Calculated properties

Calculations on a (110)-oriented surface of cubic lead diselenide (PbSe$_2$) (Pa$\bar{3}$) (5.1 Å film) with PBEsol yield a calculated band gap of 1.1 eV. Calculations on the (100) surface of Sc2InN3 (P4/nmm) (9.6 Å film) with HSE06 yield a surface energy of 2.5 J/m2. Calculations on an orthorhombic CoSn$_4$(010) slab (Ccce) (5.7 Å film) with vdW-DF3-opt1 yield a work function of 4.3 eV. Calculations on orthorhombic Y$_3$ScO$_6$ (Cmc2$_1$) with HSE06 yield a lattice constant a of 8.901 Å, a lattice constant b of 10.92 Å and a lattice constant c of 5.523 Å. With r2SCAN, we obtain for Gd4PdGa12 (Im-3m) (remark: doubtful) a spin polarisation near the Fermi level of -10.57 %. With rMS-RPBEl, we obtain for a (001) slab of niobium (Nb) (about 14 Å thick, with Ti for the outermost Nb) a density of states within about 0.2 eV of the Fermi level of 1.034 states/eV per atom, a spin polarisation near the Fermi level of 10.89 % and a largest spin moment on one atom of 1.039 μB. Calculations on tetragonal CrPt (P4/mmm) with r2SCAN (remark: not the ground state) yield a net magnetic moment of 1.3 μB/atom. Calculations on Pt substituting for In in In2S3 (R-3c) (1 in 12) with r2SCAN yield a substitution energy of 2.0 eV. Calculations on a sheet of Ga4TeSeS2 with HSE06 (remark: doubtful: it includes the strain energy of another functional's geometry) yield an energy of mixing from Ga2SeS and Ga2TeS as such sheets of 8.438 meV/atom. With PBEsol, we obtain for Sr2MgAu4Ge3 (P-4m2) a density of states within about 0.4 eV of the Fermi level of 0.398 states/eV per atom. Calculations on a tetragonal BeZnGe$_2$As$_4$(100) slab (I$\bar{4}$) (13.8 Å film) with r2SCAN+D3(BJ)-ATM yield a surface energy of 1.2 J/m2. With PET-OMat-S+D3(BJ) (machine-learned potential), we obtain for WMoSTe3 (Pm) a volume of 23 Å³/atom. With r2SCAN, we obtain for an orthorhombic TiSbTe(100) slab (Immm) (11.1 Å film) a density of states within about 0.2 eV of the Fermi level of 0.455 states/eV per atom. With EV93, we obtain for a cubic RhGaSb(110) slab (F$\bar{4}$3m) (10.8 Å film) a work function of 4.1 eV. With HSE06, we obtain for a trigonal FeCo$_3$Pd$_2$(11$\bar{2}$0) slab (P3m1) (7.8 Å film) a calculated band gap of 0.0 eV. Calculations on Ag8Zn2Ga (C2/m) with r2SCAN yield a lattice constant a of 14.27 Å, a lattice constant b of 4.153 Å, a lattice constant c of 6.438 Å, a density of 9.700 g/cm³, a mean distance to the nearest neighbour of 2.743 Å and a β of the conventional cell of 107.4 °. Calculations on an antifluorite magnesium germanide(110) slab (Fm$\bar{3}$m) (13.5 Å film) with HSE06 yield an ionization energy of 4.1 eV. Calculations on a neutral hydrogen interstitial in monoclinic ordered Hf$_{0.75}$Zr$_{0.25}$Se$_{1.5}$Te$_{0.5}$ (P2/m) (24-atom cell) with rev-vdW-DF2 yield a density of states within about 0.4 eV of the Fermi level of 0.200 states/eV per atom. Calculations on Zn substituting for Co in Co2Al3 (I4/mmm) (1 in 10) with PBEsol yield a density of states within about 0.4 eV of the Fermi level of 0.435 states/eV per atom, a spin polarisation near the Fermi level of -7.47 %, a net spin moment of the cell of 3.845 μB and a largest spin moment on one atom of 0.622 μB. Calculations on a silver substitutional on aluminum (site 1 of 3) in orthorhombic aluminum tetraoxycarbide (Al$_4$CO$_4$) (Cmc2$_1$) (1 in 24) with evGW@r2SCAN yield a calculated gap between filled and empty levels of 3.094 eV. Calculations on a rhodium substitutional on palladium in delafossite PdCoO$_2$ (1 in 7) with PBEsol yield a substitution energy of 0.2 eV. Calculations on neutral antisite rhodium on the palladium sublattice in rhombohedral Sc$_4$Rh$_2$PdZn (R$\bar{3}$m) (32-atom cell, from the pure elements) with HSE06 (remark: doubtful: it includes the strain energy of another functional's geometry) yield a formation energy of -0.5 eV. With PBEsol, we obtain for a rhombohedral MgYPd$_4$Sn$_2$(10$\bar{1}$0) slab (R$\bar{3}$m) (5.3 Å film) a density of states within about 0.2 eV of the Fermi level of 0.467 states/eV per atom. With SevenNet-l3i5 (machine-learned potential), we obtain for the (10-10) surface of Sc3RhAl3Si2 (P-62m) (5.7 Å film) a surface energy of 1.5 J/m2.